harmonic transition-state theory on optB88-vdW//rev-vdW-DF2 gives the reaction SiClOH* → OH* + SiCl* on Mo/Si-terminated tetragonal MoSi2(110) (remark: the same calculation in rev-vdW-DF2 missed its lab check on barriers) a log10 k_f(200 °C) in s⁻¹ of 2.6, a log10 k_f(300 °C) in s⁻¹ of 4.2, a log10 k_f(400 °C) in s⁻¹ of 5.3 and a log10(k_rev/s⁻¹) at 300 °C, per site at unit coverages of 6.5.
r2SCAN meta-GGA gives Mg on Ti's site in amorphous TiSi (mean over sites) (remark: not checked against measurements; a learned potential made the glass; sites were chosen for an easy hop of the host's atom) a vacancy-mediated migration barrier into an adjacent Ti vacancy of 0.38 eV.